Simulation summary

## AuNi₄Dy (F4̄3m)
DFT-r2SCAN results
average volume of dysprosium atoms by Bader partitioning: 13.9 Å^3
average volume of nickel atoms by Bader partitioning: 12.2 Å^3
average volume of gold atoms by Bader partitioning: 19.6 Å^3

## Al₃CaLiN₄ (I4₁/a)
DFT-r2SCAN results
average volume of lithium atoms by Bader partitioning: 3.0 Å^3
average volume of calcium atoms by Bader partitioning: 12.1 Å^3
average volume of aluminum atoms by Bader partitioning: 3.8 Å^3
average volume of nitrogen atoms by Bader partitioning: 18.3 Å^3

## CuP₂S₆ (C2/c)
DFT-r2SCAN results
average volume of copper atoms by Bader partitioning: 13.3 Å^3
average volume of phosphorus atoms by Bader partitioning: 10.6 Å^3
average volume of sulfur atoms by Bader partitioning: 26.2 Å^3

## Al₃Zn₂Hf (Cmmm)
DFT-r2SCAN results
average volume of hafnium atoms by Bader partitioning: 16.5 Å^3
average volume of zinc atoms by Bader partitioning: 16.7 Å^3
average volume of aluminum atoms by Bader partitioning: 15.4 Å^3

## V₃Zr₃N (Fd3̄m)
DFT-r2SCAN results
average volume of zirconium atoms by Bader partitioning: 16.1 Å^3
average volume of vanadium atoms by Bader partitioning: 17.4 Å^3
average volume of nitrogen atoms by Bader partitioning: 12.3 Å^3

## NbCe₃O₇ (Cmcm)
r2SCAN+U results
average volume of cerium atoms by Bader partitioning: 17.7 Å^3
average volume of niobium atoms by Bader partitioning: 9.1 Å^3
average volume of oxygen atoms by Bader partitioning: 14.4 Å^3

## AuPt₂Hf (P4/mmm)
DFT-r2SCAN results
average volume of hafnium atoms by Bader partitioning: 11.8 Å^3
average volume of platinum atoms by Bader partitioning: 19.4 Å^3
average volume of gold atoms by Bader partitioning: 17.7 Å^3

## CdRa₃Si₂O₈ (P3̄m1)
DFT-r2SCAN results
average volume of radium atoms by Bader partitioning: 26.4 Å^3
average volume of cadmium atoms by Bader partitioning: 13.7 Å^3
average volume of silicon atoms by Bader partitioning: 2.8 Å^3
average volume of oxygen atoms by Bader partitioning: 15.5 Å^3

## MnSc₃Si₃ (C2/m)
DFT-r2SCAN results
average volume of scandium atoms by Bader partitioning: 11.8 Å^3
average volume of manganese atoms by Bader partitioning: 15.3 Å^3
average volume of silicon atoms by Bader partitioning: 23.8 Å^3

## SnGa₄Mg₅ (P4/mmm)
DFT-r2SCAN results
average volume of magnesium atoms by Bader partitioning: 7.0 Å^3
average volume of gallium atoms by Bader partitioning: 31.3 Å^3
average volume of tin atoms by Bader partitioning: 35.1 Å^3

## ScAuSn (P63mc)
DFT-r2SCAN results
average volume of scandium atoms by Bader partitioning: 12.3 Å^3
average volume of gold atoms by Bader partitioning: 27.5 Å^3
average volume of tin atoms by Bader partitioning: 24.6 Å^3

## HfS2 (P21/m)
DFT-r2SCAN results
average volume of hafnium atoms by Bader partitioning: 12.4 Å^3
average volume of sulfur atoms by Bader partitioning: 23.9 Å^3

## Ir₂TiMg₃ (Fd3̄m)
DFT-r2SCAN results
average volume of magnesium atoms by Bader partitioning: 7.2 Å^3
average volume of titanium atoms by Bader partitioning: 9.5 Å^3
average volume of iridium atoms by Bader partitioning: 37.0 Å^3

## Ba4SrMo3O12 (Immm)
r2SCAN+U results
average volume of barium atoms by Bader partitioning: 22.7 Å^3
average volume of strontium atoms by Bader partitioning: 13.9 Å^3
average volume of molybdenum atoms by Bader partitioning: 9.8 Å^3
average volume of oxygen atoms by Bader partitioning: 13.3 Å^3

## Fe₅Si₃ (I4/mcm)
DFT-r2SCAN results
average volume of iron atoms by Bader partitioning: 10.8 Å^3
average volume of silicon atoms by Bader partitioning: 12.2 Å^3

## Y3MgRuIr2Zn2 (Amm2)
DFT-r2SCAN results
average volume of yttrium atoms by Bader partitioning: 15.0 Å^3
average volume of magnesium atoms by Bader partitioning: 6.6 Å^3
average volume of ruthenium atoms by Bader partitioning: 27.7 Å^3
average volume of iridium atoms by Bader partitioning: 30.6 Å^3
average volume of zinc atoms by Bader partitioning: 16.6 Å^3

## Ru₂YLa₃ (C2/m)
DFT-r2SCAN results
average volume of lanthanum atoms by Bader partitioning: 27.1 Å^3
average volume of yttrium atoms by Bader partitioning: 19.4 Å^3
average volume of ruthenium atoms by Bader partitioning: 36.0 Å^3

## MnTcO4F (C2/m)
r2SCAN+U results
average volume of manganese atoms by Bader partitioning: 9.7 Å^3
average volume of technetium atoms by Bader partitioning: 11.5 Å^3
average volume of oxygen atoms by Bader partitioning: 17.5 Å^3
average volume of fluorine atoms by Bader partitioning: 16.9 Å^3

## Mo₃Tm₂Si₄ (P2₁/c)
DFT-r2SCAN results
average volume of thulium atoms by Bader partitioning: 14.2 Å^3
average volume of molybdenum atoms by Bader partitioning: 16.5 Å^3
average volume of silicon atoms by Bader partitioning: 17.3 Å^3

## YCoGe3 (Cmmm)
DFT-r2SCAN results
average volume of yttrium atoms by Bader partitioning: 15.4 Å^3
average volume of cobalt atoms by Bader partitioning: 14.3 Å^3
average volume of germanium atoms by Bader partitioning: 19.9 Å^3

## Zn₅RhHf₆ (Immm)
DFT-r2SCAN results
average volume of hafnium atoms by Bader partitioning: 15.9 Å^3
average volume of rhodium atoms by Bader partitioning: 23.7 Å^3
average volume of zinc atoms by Bader partitioning: 18.4 Å^3

## Ga₃InAu₄Sr₂ (P4̄m2)
DFT-r2SCAN results
average volume of strontium atoms by Bader partitioning: 19.2 Å^3
average volume of gold atoms by Bader partitioning: 27.5 Å^3
average volume of indium atoms by Bader partitioning: 21.4 Å^3
average volume of gallium atoms by Bader partitioning: 17.4 Å^3

## LaYPtCu (Amm2)
DFT-r2SCAN results
average volume of lanthanum atoms by Bader partitioning: 23.2 Å^3
average volume of yttrium atoms by Bader partitioning: 17.0 Å^3
average volume of platinum atoms by Bader partitioning: 30.8 Å^3
average volume of copper atoms by Bader partitioning: 23.0 Å^3

## Ca2BiInO6 (P21/c)
DFT-r2SCAN results
average volume of calcium atoms by Bader partitioning: 11.8 Å^3
average volume of bismuth atoms by Bader partitioning: 12.3 Å^3
average volume of indium atoms by Bader partitioning: 11.5 Å^3
average volume of oxygen atoms by Bader partitioning: 14.1 Å^3